Simulation summary

When monoclinic Cs₄OCl₂ in C2/m is calculated with r²SCAN+rVV10, the electrons per atom (filled shells, Cs 5p) is 5.9, the band centre from the valence band top (filled shells, Cs 5p) is -8.90 eV, the electrons per atom (filled shells, O 2p) is 5.5, the band centre from the valence band top (filled shells, O 2p) is -0.27 eV, the electrons per atom (filled shells, Cl 3p) is 5.8 and the band centre from the valence band top (filled shells, Cl 3p) is -3.53 eV.
When TlPbPS4 in Pnma is calculated with r²SCAN+rVV10, the nearest neighbours (P–S) is 2.04 Å, the nearest neighbours (Pb–S) is 2.87 Å and the nearest neighbours (Tl–S) is 3.20 Å.